Computed values

crystal; space group; case; functional; remark; result
monoclinic NbSe4; C2/c, #15; -; HISS; doubtful: the cell's symmetry or starting geometry may have kept it from a lower structure; electronic DOS in a window of about ±0.4 eV centered on the Fermi energy 0.172 states/eV per atom
CuAl2-type iron digermanide; -; Sn atom occupying a Ge lattice site, site fraction 1/16; PBEsol; -; "electronic DOS in a window of about ±0.4 eV centered on the Fermi energy 0.569 states/eV per atom; spin polarization P close to the Fermi level -31.01 %; cell spin magnetic moment 8.458 μ_B; maximum spin magnetic moment on a single atom 1.230 μ_B"
rhombohedral PtPd3Cu3; R-3, #148; neutral antisite Pd on the Pt sublattice, 28-atom supercell; MS0; -; electronic DOS in a window of about ±0.4 eV centered on the Fermi energy 0.888 states/eV per atom
SrAg2Al3; P6/mmm; Au substituting for Ag, 1 in 12; HSEsol; -; electronic DOS in a window of about ±0.4 eV centered on the Fermi energy 0.228 states/eV per atom
hexagonal MoVS2Se2; P-6m2, #187; -; rVV10; -; "electronic DOS in a window of about ±0.4 eV centered on the Fermi energy 0.402 states/eV per atom; spin polarization P close to the Fermi level -27.93 %; maximum spin magnetic moment on a single atom 0.748 μ_B"
ScMnSi; P4/nmm; -; optB88-vdW; -; "electronic DOS in a window of about ±0.4 eV centered on the Fermi energy 0.848 states/eV per atom; spin polarization P close to the Fermi level -7.68 %; maximum spin magnetic moment on a single atom 2.029 μ_B"
HfNb2P; Cmcm; -; HSE06; -; electronic DOS in a window of about ±0.4 eV centered on the Fermi energy 0.334 states/eV per atom
trigonal AuSb4Te7; P-3m1, #164; Pb atom occupying a Sb lattice site (site 2 of 2), site fraction 1/12; r²SCAN+D3(BJ); -; electronic DOS in a window of about ±0.4 eV centered on the Fermi energy 0.381 states/eV per atom
ZrMoAl6; P4/mmm; neutral O interstitial, 32-atom cell; r2SCAN; -; electronic DOS in a window of about ±0.4 eV centered on the Fermi energy 0.313 states/eV per atom
tetragonal AuNi5Te8; I-4m2, #119; -; LDA; -; electronic DOS in a window of about ±0.4 eV centered on the Fermi energy 0.635 states/eV per atom
Ba2CuZnO4; P4/mmm; -; r²SCAN+D3(BJ); -; electronic DOS in a window of about ±0.4 eV centered on the Fermi energy 0.094 states/eV per atom
trigonal Hf3S4Te2; P3m1, #156; Nb atom occupying a Hf lattice site (site 2 of 3), site fraction 1/12; rev-vdW-DF2; -; electronic DOS in a window of about ±0.4 eV centered on the Fermi energy 0.294 states/eV per atom
tetragonal Pd2AgZn; P4/mmm, #123; neutral antisite Ag on the Pd sublattice, 32-atom supercell; PBEsol; -; electronic DOS in a window of about ±0.4 eV centered on the Fermi energy 0.251 states/eV per atom
tetragonal FePt12In3; P4/mmm, #123; neutral Pt vacancy (site 1 of 5), 32-atom supercell; r²SCAN+rVV10; -; "electronic DOS in a window of about ±0.4 eV centered on the Fermi energy 0.628 states/eV per atom; spin polarization P close to the Fermi level 6.05 %; cell spin magnetic moment 8.755 μ_B; maximum spin magnetic moment on a single atom 3.569 μ_B"
hexagonal Ta3Bi2S6; P6_3/mcm, #193; Mo atom occupying a Bi lattice site, site fraction 1/8; HSE12; -; "electronic DOS in a window of about ±0.4 eV centered on the Fermi energy 0.276 states/eV per atom; spin polarization P close to the Fermi level 21.68 %; cell spin magnetic moment 1.214 μ_B; maximum spin magnetic moment on a single atom 3.056 μ_B"
trigonal Nb3CrAl2C2; P3m1, #156; -; r2SCAN; -; electronic DOS in a window of about ±0.4 eV centered on the Fermi energy 0.442 states/eV per atom
rock-salt TiC; Fm-3m; Cr substituting for Ti, 12.5% Cr; LDA; -; electronic DOS in a window of about ±0.4 eV centered on the Fermi energy 0.382 states/eV per atom
cubic Nb3Ir; Pm-3n, #223; Hf atom occupying an Ir lattice site, site fraction 1/8; HSE06; -; electronic DOS in a window of about ±0.4 eV centered on the Fermi energy 0.536 states/eV per atom
Ta2WMoS8; Imm2; P substituting for S (site 3 of 4), 1 in 16; r2SCAN; -; electronic DOS in a window of about ±0.4 eV centered on the Fermi energy 0.318 states/eV per atom
Nb2Pt9Au; P4/mmm; neutral Au-on-Nb antisite, 24-atom cell; r2SCAN; -; electronic DOS in a window of about ±0.4 eV centered on the Fermi energy 0.748 states/eV per atom
hexagonal Hf3Cu4Si2; P-62m, #189; -; LDA; -; electronic DOS in a window of about ±0.4 eV centered on the Fermi energy 0.344 states/eV per atom
Sr3ScTi2O9; P-3m1; N substituting for O (next to 2 Ti), 1 in 18; r2SCAN; -; electronic DOS in a window of about ±0.4 eV centered on the Fermi energy 0.308 states/eV per atom
tetragonal Pt2Ni3Pd3Ge4Si4; I4mm, #107; -; vdW-DF-C09; -; electronic DOS in a window of about ±0.4 eV centered on the Fermi energy 0.296 states/eV per atom
orthorhombic Mg14GaSn; Amm2, #38; neutral Mg vacancy (site 6 of 7), 32-atom supercell; HSE06; -; electronic DOS in a window of about ±0.4 eV centered on the Fermi energy 0.334 states/eV per atom